Computed values

Within LDA, the (001) surface of ZrIn2 (I41/amd) (20.3 Å film) is found to have an E_vac − E_F of 4.07 eV.